First-principles data

Ti–Se pair (neutral atoms, isolated), lowest electronic state found, head-on collision, by centre-of-mass energy; scalar-relativistic LDA (remark: not checked against measurements); distance of closest approach r0 at E = 1 eV: 1.639 Å; distance of closest approach r0 at E = 3 eV: 1.589 Å; distance of closest approach r0 at E = 10 eV: 1.467 Å; distance of closest approach r0 at E = 30 eV: 1.278 Å; distance of closest approach r0 at E = 100 eV: 1.019 Å; distance of closest approach r0 at E = 300 eV: 0.778 Å
amorphous InGaZnO₄ cooled from the melt at 270 K/ps, In atom (neighbours O at 2.09, 2.12, 2.21, 2.26 and 2.27 Å; nearest metal Ga at 2.93 Å; 2.42 Å from the defect) at an O vacancy holding one H (charge 0; as H on metal; the missing O was bonded to 1 In, 1 Ga and 2 Zn; nearest metals Ga at 1.8 Å, Zn at 2.1 Å, In at 2.4 Å, Zn at 2.6 Å and Ga at 2.6 Å); LAK on r2SCAN geometries (remark: a learned potential made the glass; this form is never the stable one in HSE06); s-orbital spin population in the atom's PAW sphere: 0.055 electrons; p component of the local spin magnetization in the PAW sphere: 0.071 electrons; d contribution to the atomic spin moment inside the PAW sphere: 0.014 electrons
SiH₃ adsorbed on the W(110) surface; rev-vdW-DF2; d(Si_ads–W_surf), shortest: 2.50 Å; d(H_ads–W_surf), shortest: 1.84 Å; maximum Si–H bond distance in the adsorbate: 1.77 Å
bare copper(111), CF3COOH adsorbed, 0.88 nm² cell; r2SCAN+rVV10; μ_cell(after adsorption) − μ_cell(before adsorption), positive for the positive end outward: 0.02 e Å; work-function shift on adsorption: -0.03 eV; ΔE_ZPE of adsorption: -0.01 eV; harmonic entropy change of adsorption, ΔS_ads(250 °C, 1 bar): -167 J/(mol K)
Ir interstitial in carbon-doped oxide (SiCOH) with CH3:Si = 2:3, charge 0, mean over cells; DFT-r2SCAN (remark: the glass is a bond-switching model; a saddle is unconfirmed); Q_Bader(Ir) at the saddle point of the migration path: 0.11 e; net spin moment at the migration saddle point: 1 Bohr magnetons; closest-atom distance from Ir in the transition-state configuration for migration: 1.66 Å; host strain energy at the saddle point of the hop: 3.47 eV
O dangling bond backed by one Al near the amorphous Al₂O₃/monolayer WSe₂ interface, 1.0 Å into the amorphous Al2O3 from interface 2; TASK (remark: one site in one model; one charge is only metastable; a nearby site is lower; a lower state of another sort isn't counted; the defect moves or rebonds away from this site; not converged with the cell's size; the same calculation in HSE06 missed its lab check); trap energy above the valence band of 1L WSe₂, +1/-1 transition: -0.27 eV
the reaction Al(Me-amd)(C2H5)2* → Al(Me-amd)(C2H5)* + C2H5* on Al/Co-terminated CoAl(110), Me-amd: N,N'-dimethylacetamidinate; harmonic transition-state theory on rev-vdW-DF2 (remark: this method missed its lab check on barriers); base-10 logarithm of the forward reaction rate constant in s⁻¹ at 200 °C: 9.3; base-10 logarithm of the forward reaction rate constant in s⁻¹ at 300 °C: 9.8; base-10 logarithm of the forward reaction rate constant in s⁻¹ at 400 °C: 10.1; 300 °C reverse rate constant per site at unit coverages, log10(k/s⁻¹): 4.5; log10 of the reaction probability per gas-surface collision at 300 °C: 0.0
the gas-phase dissociative ionization e⁻ + W(NtBu)2(NMe2)2 → W(NtBu)2(NMe2) + NMe2⁺ + 2 e⁻; r2SCAN-D4//ωB97X-D3(BJ) (remark: not checked against measurements; a ground state's spin is unsure; the ion is taken intact, though it has a lower isomer); reaction threshold energy from thermochemistry at 0 K: 12.14 eV
gas-phase reaction SnCl3(OPh) → SnCl3 + OPh; a collision-limit estimate on r2SCAN-D4//PBE0-D3(BJ) (remark: not checked against measurements); common logarithm of an upper bound on the high-pressure-limit rate constant in s⁻¹ at 200 °C: -3.9; common logarithm of an upper bound on the high-pressure-limit rate constant in s⁻¹ at 300 °C: 0.2; common logarithm of an upper bound on the high-pressure-limit rate constant in s⁻¹ at 400 °C: 3.0
oxygen vacancy (V_O) in the vicinity of the Al₂O₃/Al₀.₂₅Ga₀.₇₅N(0001) interface, 1.1 Å into the amorphous Al2O3 from interface 1, the Ga face, (0001), of Al0.25Ga0.75N against Al2O3, at a site bonded to 2 Al + 1 Ga, Fermi level at the VBM of Al0.25Ga0.75N, against O2 molecules; DFT-HSE06 (remark: one site in one model; a lower structure may be missing; not checked against measurements); formation energy of the +2 charge state: 0.31 eV
rutile germanium oxide [#136], pair made of arsenic on the germanium site and a germanium monovacancy, in its lowest form at each charge; HSEsol (remark: not checked against measurements); Ω_rel for q = -3 with EF at the valence-band maximum: 5.7 Å³; relaxation volume ΔV_rel of the -3 charge state, Fermi energy at the conduction band edge: -19.3 Å³; ∂E^f/∂ε_biax, (001) plane, tensile ε > 0, q = -3, EF = VBM: -193 meV/%; first derivative of the defect formation energy with respect to tensile strain, [100] uniaxial stress, q = -3, Fermi level pinned at the top of the valence band: -50 meV/%
the aqueous cleavage of the Si-O bond of SiH2(SiH3)-OH (a cluster model of silicon) by HF, 3 further explicit waters, etchant at 1 mol/L, associative path; DLPNO-CCSD(T)/CBS//B3LYP-D4 plus ωB97M-V/SMD solvation (remark: this method missed its lab check); relative Gibbs energy of the pre-reactive complex (25 °C, separated reactants as zero): 23.6 kJ mol⁻¹; ΔG of the first intermediate (adduct) vs. separated reactants at 25 °C: 70.4 kJ mol⁻¹; free energy of intermediate 2 (an adduct) with respect to the isolated reactants at 25 °C: 11.5 kJ mol⁻¹; relative free energy of the product complex (PC) at 25 °C, with the sum of the isolated reactants set to zero: 10.7 kJ mol⁻¹
bare Mo(110), aniline adsorbed, 1.12 nm² cell; r2SCAN+rVV10; ΔE_ads for the molecularly adsorbed state (negative = stable): -3.47 eV
α-PbO2-type TiO2 with 1 Mg for Ti and 1 O vacancy in 16 formula units, lowest arrangement found, stress-free; DFT (LDA) (remark: the same calculation in r2SCAN+rVV10 missed its lab check; these methods wrongly put other TiO2 phases below rutile; the α-PbO2-type cell's phonons weren't tested); ΔE vs. rutile: -0.5 meV per formula unit
Si substituting for Sc at the Al₃Sc(111)/Ti-terminated TiN(111) coincidence interface, one solute atom per 0.87 nm², matched at 1:4 surface cells, rotated by 0°, TiN strained by -3.4% and -3.4%; DFT-r2SCAN (remark: not checked against measurements; an idealized interface, with no sites tried inside the TiN; the conductor would break within itself first); E_seg^surf for solute left on TiN after separation (reference: substitutional site in bulk Al₃Sc, negative if bound): -1.23 eV
gas-phase ion-pair formation e⁻ + AsH(NMe2) → AsH⁻ + NMe2⁺ + e⁻; B2GP-PLYP-D3(BJ)//ωB97X-D3(BJ) (remark: not checked against measurements; a ground state's spin is unsure; the ion is taken intact, though it has a lower isomer); reaction threshold energy from thermochemistry at 0 K: 10.22 eV
(100)-oriented TiO₂/SnO₂ superlattice in the rutile structure, 1 and 3 cation planes in turn, stress-free, space group P2, the ideal rutile cell's axes; PBEsol on r2SCAN+rVV10 geometries (remark: not checked against measurements); mean Born dynamical charge of titanium in the a direction: 4.42 e; average Ti Born charge Z* parallel to b: 5.05 e; average Born effective charge of Ti along the c axis: 6.37 e; mean Born dynamical charge of tin in the a direction: 4.53 e; average Sn Born charge Z* parallel to b: 4.41 e; average Born effective charge of Sn along the c axis: 4.47 e
strontium- and germanium-codoped wurtzite GaN, with 8.33% and 8.33% of cation sites occupied, respectively, stress-free, one quasi-random Ga40Sr4Ge4N48 cell, single domain; DFT (LDA) (remark: not checked against measurements; the atoms moved further after the cell was relaxed, which leaves some stress); e33 piezoelectric coefficient: 1.09 C/m²; e31 piezoelectric coefficient: -0.34 C/m²; e15 piezoelectric coefficient: -0.37 C/m²; effective thin-film piezoelectric coefficient e31,f: -0.68 C/m²
dicobalt hexacarbonyl tert-butylacetylene adsorbed on Si(110), with one H on each top Si atom, coverage 0.60 per nm², intact; RPBE-D3//r2SCAN+rVV10 (remark: not checked against measurements); E_ads (negative for stable adsorption): -0.63 eV
Al-for-W substitution at the CSL interface of tetragonal WSi₂(110) and TiN(111) (Ti-terminated), one solute atom per 0.71 nm², matched at 4:9 surface cells, rotated by 0.2°, TiN strained by 1.2% and 0.4%; DFT-r2SCAN (remark: this method missed its lab check; an idealized interface, with no sites tried inside the TiN; the conductor would break within itself first); solute-induced change in the work of separation per solute atom in the Rice-Wang model, solute on the TiN side after fracture (negative = embrittling): -0.05 eV; solute-induced change in the work of separation per unit area, with the solute left on the TiN fracture surface: -0.01 J m-2
wurtzite zinc monoxide, pair made of magnesium on the zinc site and the hydrogen interstitial, charge +1, atom: Mg with 4 O at 1.94 to 2.00 Å, part of the defect; HSE06 ΔSCF on r2SCAN geometries (remark: such values missed their lab check, which had only other elements; the frozen core may make Mg's shifts 10 to 20% too large); ΔEB(Mg 2p) relative to Mg_Zn (q = 0): 0.71 eV
H₂O* dissociation to OH* + H* over the hexagonal MoSi₂(10-11) surface with Si termination; harmonic transition-state theory on optB88-vdW//rev-vdW-DF2 (remark: the same calculation in rev-vdW-DF2 missed its lab check on barriers); base-10 logarithm of the forward reaction rate constant in s⁻¹ at 200 °C: 9.8; base-10 logarithm of the forward reaction rate constant in s⁻¹ at 300 °C: 10.2; base-10 logarithm of the forward reaction rate constant in s⁻¹ at 400 °C: 10.5; 300 °C reverse rate constant per site at unit coverages, log10(k/s⁻¹): -0.9; log10 of the reaction probability per gas-surface collision at 300 °C: -2.5
process MnCl(g) + e⁻ → Mn⁺(g) + Cl(g) + 2e⁻; PBE0-D3(BJ)//ωB97X-D3(BJ) (remark: not checked against measurements); reaction threshold energy from thermochemistry at 0 K: 10.87 eV
amorphous mixed oxide of indium, gallium and zinc in the atomic proportions 1:1:4, Zn atom (bonded to 4 O; 1.82 Å from the defect) at an O vacancy (charge +2; the missing O was bonded to 1 Ga and 3 Zn; nearest metals Zn at 1.8 Å, Zn at 2.3 Å, Zn at 2.3 Å, Ga at 2.3 Å and Ga at 3.2 Å); DFT-r2SCAN (remark: such values missed their lab check; a learned potential made the glass; includes a lasting rearrangement of the glass); ⁶⁷Zn quadrupole coupling C_Q (eQV_zz/h): -15.1 MHz; electric field gradient asymmetry parameter: 0.78
Ti(NH₂)F₂* → TiF₂* + NH₂* on N/Ti-terminated TiN(100); harmonic transition-state theory on r2SCAN+rVV10//rev-vdW-DF2 (remark: the same calculation in rev-vdW-DF2 missed its lab check on barriers); base-10 logarithm of the forward reaction rate constant in s⁻¹ at 200 °C: -1.9; base-10 logarithm of the forward reaction rate constant in s⁻¹ at 300 °C: 0.7; base-10 logarithm of the forward reaction rate constant in s⁻¹ at 400 °C: 2.5; 300 °C reverse rate constant per site at unit coverages, log10(k/s⁻¹): 9.4
amorphous mixed oxide of indium, gallium and zinc in the atomic proportions 1:2:1, O atom (bonded to 2 In and 2 Ga; 3.11 Å from the defect) at an O vacancy (charge 0; the missing O was bonded to 3 Ga; nearest metals Ga at 1.6 Å, Ga at 1.6 Å, Ga at 2.4 Å, Ga at 3.2 Å and Zn at 3.4 Å); HSE06 on r2SCAN geometries (remark: such values missed their lab check; a learned potential made the glass); oxygen-17 quadrupolar coupling C_Q: -3.43 MHz
solid Ta(C5Me5)(CH2tBu)2(NtBu) (CH2tBu has SMILES CC(C)(C)[CH2-]), molecular crystal, space group P21/c, 4 formula units per primitive cell; rev-vdW-DF2; mass per unit volume: 1.475 g cm⁻³; lattice parameter (unique axis): 16.088 Å
amorphous In-Ga-Zn oxide (In:Ga:Zn = 2:1:2), O atom (bonded to 3 In; 3.11 Å from the defect) at interstitial H (charge -1; as H on metal; nearest metals In at 1.8 Å, Zn at 1.8 Å, In at 3.0 Å, Zn at 3.1 Å and Zn at 3.2 Å); LAK on r2SCAN geometries (remark: such values missed their lab check; a learned potential made the glass; usually not the lowest form at this charge); oxygen-17 quadrupolar coupling C_Q: 3.38 MHz
transition state of the gas-phase oxidative addition Ru(dmbd)(CO)2 + H2 → RuH2(dmbd)(CO)2, singlet path, step 2 of 2; dmbd: 2,3-dimethylbutadiene; ωB97X-D3(BJ); internuclear distance R(H-H) of the bond that undergoes scission: 1.57 Å; Mayer index for the H–H bond that undergoes scission: 0.12; Ru–H distance (bond formed in the reaction): 1.60 Å
vanadium on W's site in free-standing monolayer 2H-WS2; DFT-HSE06 (remark: such sites, shapes and spins missed their lab check); overall spin moment when the charge is -1: 0.0 Bohr magnetons; d_min(V–S) in charge state -1: 2.34 Å; atomic charge of V by Bader partitioning, total charge -1: 1.45 e
Ru(EtCp)2 adsorbed on bare Co(0001), coverage 0.68 per nm², intact; vdW-DF2 (remark: the same calculation in r2SCAN+rVV10 missed its lab check); E_ads (negative for stable adsorption): -0.66 eV
alpha-quartz SiO2 [P3221], Nb on Si's site, charge 0, spin 1/2, about C2 symmetry, nucleus: O with 2 Si at 1.61 to 1.62 Å, 3.55 Å from the atom with the most spin, mean of 2 alike; r2SCAN on HSE06 geometries; ¹⁷O CQ: -5.13 MHz; net spin within the atom's Voronoi cell: 0.006 electrons